First-principles data

According to PBEsol+DMFT, the (001) facet of Mn4GeS8 (F-43m) (t_film = 13.9 Å) has a long-time d-shell moment in the paramagnet (maximum over sites) of 3.811 μB and a largest instantaneous d-electron local moment of 3.947 μB.